Computed values

* interstitial C at the metastable form of the coincidence interface of tetragonal MoSi2(110) with O-terminated α-quartz SiO2(0001), most stable interstitial site, one solute atom per 1.59 nm², matched at 9:7 surface cells, rotated by 19°, SiO2 strained by 4.4% and 4%: DFT (r2SCAN) (remark: not checked against measurements; an idealized interface, with no sites tried inside the SiO2; the partner has distorted; the clean interface may be only metastable; may not be fully relaxed; the host has moments that may be an artifact) ΔE_seg (bulk interstitial reference in MoSi2, negative = segregation favored) -4.72 eV
* a-In–Ga–Zn–O with cation ratio In:Ga:Zn = 4:2:3, O atom (bonded to 3 In; 3.92 Å from the defect) at interstitial H (charge -1; as a hydroxyl; nearest metals Ga at 2.2 Å, Zn at 2.2 Å, Ga at 2.5 Å, Zn at 2.6 Å and In at 3.1 Å): LAK on r²SCAN geometries (remark: such values missed their lab check; a learned potential made the glass; metals trap two of the electrons, and in HSE06 such forms are almost never as stable as charge +1; includes a lasting rearrangement of the glass) nuclear quadrupole coupling constant C_Q of ¹⁷O 4.86 MHz
* baddeleyite (zirconia), As dopant on an O site (AsO), charge 0, spin 1/2, on the O site with 3 Zr at a mean 2.09 Å, about C1 symmetry, nucleus: O with 3 Zr at 2.03 to 2.29 Å, 2.62 Å from the atom with the most spin: r²SCAN on HSE06 geometries (remark: this charge is never the stable one; in a test radical the isotropic part was over 25% off the all-electron value) ¹⁷O isotropic hyperfine coupling constant -24.7 MHz, A_dip(¹⁷O) (A∥ = A_iso + 2A_dip) -12.0 MHz
* amorphous InGaZnO4 (cooled at 270 K/ps), O atom (bonded to 1 In, 2 Ga and 1 Zn; 3.89 Å from the defect) at interstitial H (charge +1; as a hydroxyl; nearest metals Zn at 2.5 Å, Ga at 2.6 Å, In at 2.6 Å, Zn at 2.9 Å and In at 3.1 Å): DFT (r2SCAN) (remark: not checked against measurements; a learned potential made the glass; without the cell's charged background, about 0.2 eV higher per unit of positive charge; with the core hole its sign may differ) ΔEB(O 1s, initial state) with respect to the pristine-film O average 0.21 eV, initial-state contribution to the O 1s binding energy shift, referenced to the same atom with no defect present -0.08 eV
* single Zn atom on freestanding pristine monolayer 1H-MoS2: HSE06+rVV10 on r²SCAN+rVV10 geometries (remark: not checked against measurements) cross-layer diffusion barrier starting at the landing site 5.00 eV
* a-SiC:H with 42 at.% H (modeled as Si40C44H60), reaction Si-Si + H2 → Si-H + H-Si of one molecule with one Si-Si bond, at one 2.49 Å bond picked for a low product, with the attacked Si bonded to 3 C and 1 Si, and the leaving Si to 1 H, 2 C and 1 Si at angles of 96°, 107° and 119° to the bond: r²SCAN+rVV10 (remark: the glass is a bond-switching model) calculated zone-center band gap of the bare supercell before adding the molecule 3.07 eV, calculated cell bandgap at the Γ point with the molecule adjacent, prior to reaction 3.06 eV, calculated supercell bandgap at the Γ point in the transition state 2.86 eV, calculated supercell band gap at Γ in the product state 3.18 eV
* adsorbed Pd cluster of size n = 3 on Mo(110), lowest form found, unreacted with the surface: RPBE (remark: the same calculation in r2SCAN+rVV10 missed its lab check) island binding energy per atom with respect to well-separated adatoms (> 0 if bound) 0.04 eV, reaction energy for cluster(N) → cluster(N−1) + isolated adatom, all adsorbed 0.08 eV, binding energy per atom relative to free atoms (positive = bound) 3.80 eV
* amorphous GaZnO_x (Ga/Zn = 1/1), Ga atom (bonded to 4 O at 1.81 to 1.85 Å), defect-free, quenched sample 1: HSE06 on r²SCAN geometries (remark: such values missed their lab check; a learned potential made the glass) quadrupole interaction constant C_Q of the ⁷¹Ga nucleus -3.5 MHz
* amorphous Al2O3 surface bearing 7.2 OH groups per nm², tetrakis(dimethylamido)molybdenum adsorbed, 1.11 nm² cell: transition-state theory on optB88-vdW//r²SCAN+rVV10 (remark: not checked against measurements; a lower, reacted state exists; a structure isn't fully relaxed; one patch of a glass that a learned potential made; the slab has a lower form) Ea(molecular desorption, 250 °C) in the Arrhenius rate law 1.37 eV, log10 of the rate coefficient for molecular desorption in s⁻¹ at 150 °C 5.5, log10 of the rate coefficient for molecular desorption in s⁻¹ at 250 °C 8.7, log10 of the rate coefficient for molecular desorption in s⁻¹ at 350 °C 10.8, log10 of the rate coefficient for molecular desorption in s⁻¹ at 450 °C 12.3
* beta-Si3N4 [P63/m], vacancy of Si, net spin 2 μB at charge 0 and 1 μB at charge -1: hybrid DFT (HSE06) (remark: such values missed their lab check) PL band width W(0 K) for electron capture by the 0 state 0.57 eV
* an isolated pair of neutral Co and Rb atoms, lowest electronic state found, head-on collision, by centre-of-mass energy: scalar-relativistic LDA (remark: not checked against measurements) distance of closest approach r0 at E = 1000 eV 0.581 Å, distance of closest approach r0 at E = 3000 eV 0.4033 Å
* HfCo2Si2 [I4/mmm]: PBEsol + Boltzmann transport (remark: the same calculation in r2SCAN missed its lab check) phonon-limited electrical resistivity along a at 373 K 24.4 μΩ cm, phonon-limited electrical resistivity along c at 373 K 9.94 μΩ cm, directionally averaged electron-phonon resistivity at 373 K 16.4 μΩ cm
* SiHI3(a) → SiI3(a) + H(a) on the Cu(111) facet: RPBE//rev-vdW-DF2 (remark: it probably has a faster way to split; no saddle was found on the path; further bonds break past the saddle; the reactant is unbound in this method, so this means little; the top lies below the separated reactants or products) barrier along the proposed path, relative to the adsorbed reactant -0.24 eV
* Si0.5Ge0.5(100) 2×1 with a single H bonded to each dimer atom, etch step (*Ge)Ge(OH)3 + H2O(g) + H2O(g) → *GeH + Ge(OH)4(g) + H2O(g) (H2O breaking the last Ge-Ge back bond, with a second H2O as the proton's relay; once the site has reacted with 2 H2O), 1.22 nm² cell: r²SCAN+rVV10 (remark: one random arrangement of the alloy) length of the newly formed Ge-H bond in the product 1.53 Å
* the reaction RhH(PF3)2* → Rh(PF3)2* + H* on Al/Rh-terminated RhAl(110): RPBE//rev-vdW-DF2 activation energy from the adsorbed reactant 0.07 eV
* MoI4(ads) → MoI3(ads) + I(ads) on Si-terminated tetragonal MoSi2(112): rev-vdW-DF2 (remark: this method missed its lab check; it probably has a faster way to split; no saddle, as the path falls straight to the products; further bonds break past the saddle; the top lies below the separated reactants or products) barrier along the proposed path, relative to the adsorbed reactant -0.02 eV, maximum energy along the proposed reaction path, relative to the gas-phase reactant -3.45 eV
* a-In2O3, O atom (bonded to 4 In at 2.10 to 2.22 Å), defect-free, quenched sample 3: LAK on r²SCAN geometries (remark: such values missed their lab check; a learned potential made the glass) nuclear quadrupole coupling constant C_Q of ¹⁷O 1.86 MHz
* alpha-quartz SiO2 [P3221], C on Si's site next to a vacancy of Si, charge 0, C1 symmetry: RPBE at r²SCAN's lattice (remark: may depend on the cell's size and k-points) ⟨d(C–O)⟩ over 3 O neighbors of the defect C 1.387 Å, shortest O–O bond length at the defect 1.413 Å
* amorphous InGaO_x (In/Ga = 1/2), O atom (bonded to 1 In and 2 Ga; 2.93 Å from the defect) at interstitial H (charge -1; as H on metal; nearest metals In at 1.8 Å, Ga at 1.9 Å, Ga at 3.2 Å, In at 3.3 Å and Ga at 3.7 Å): HSE06 on r²SCAN geometries (remark: such values missed their lab check; a learned potential made the glass; usually not the lowest form at this charge) nuclear quadrupole coupling constant C_Q of ¹⁷O 4.70 MHz
* O-covered NiAl(110) at a coverage of 26.0 O atoms/nm², starting from the clean surface, removal of one surface atom as NiO(g), 0.92 nm² cell: rev-vdW-DF2//r²SCAN+rVV10 (remark: not checked against measurements; a rebuilt layer, which a real surface needn't reach; an upper bound) ΔE_rem (minimum over sites found, any ligands supplied by the surface) 7.29 eV
* anatase TiO2:Sc,W (2 Sc and 1 W at Ti sites, 16-formula-unit cell), lowest arrangement found, stress-free, space group P-4m2, the ideal anatase cell's axes a ≤ b: DFT (LDA) (remark: not checked against measurements; functionals give different space groups) lattice constant a 3.769 Å, unit-cell dimension b 3.769 Å, c 9.583 Å, volume per f.u. 34.02 Å3
* hydroxylated monoclinic HfO2 (-111) facet with 2.3 terminal OH and 2.3 μ-OH groups per nm², surface O atom (bonded to 2 H and Hf; donating an H bond to O; 0.4 Å above the adsorbate-free surface's top heavy atom) beside intact adsorbed hexafluoroacetylacetone (enol), coverage 0.76 per nm²: HSE06 ΔSCF on r²SCAN+rVV10 geometries (remark: its lab check passed, but had no case like this; at best metastable, as a reacted form is lower; a bond of the surface opens) O 1s core ionization energy (relative to the vacuum level of the surface with no adsorbate, calibrated using one experimental peak) 538.57 eV, EB(O 1s) − EB(substrate O 1s) 3.37 eV
* gaseous BF2(OH2), name: aquadifluoroboron: ωB97X-D3(BJ) charge on the B atom from Hirshfeld population analysis (HPA) 0.11 e, Hirshfeld charge per F atom -0.19 e, Hirshfeld charge on the aqua ligand 0.27 e, Hirshfeld spin on B 0.74, Hirshfeld atomic spin population of each F 0.08, Hirshfeld spin population on the aqua ligand 0.11
* zinc at the Σ7 (21-30)[0001] symmetric tilt grain boundary in hcp ruthenium, substituting for Ru 2.7 Å from the boundary plane, one solute atom per 0.61 nm²: DFT (r2SCAN) (remark: this method missed its lab check) energy change on moving the solute from a substitutional site in bulk Ru to the segregation site -0.50 eV